Calculations on a Ga atom (bonded to 4 O; 3.61 Å from the defect) at interstitial H (charge -1; as a hydroxyl; nearest metals Ga at 2.5 Å, In at 2.7 Å, In at 2.9 Å, In at 2.9 Å and Zn at 3.0 Å) in InGaZnO$_4$ in the amorphous state with HSE06 on r²SCAN geometries (remark: such values missed their lab check; a learned potential made the glass; it may ionize in a larger cell; metals trap two of the electrons, and in HSE06 such forms are almost never as stable as charge +1; includes a lasting rearrangement of the glass) yield a ⁷¹Ga quadrupole coupling C_Q (eQV_zz/h) of 26.7 MHz.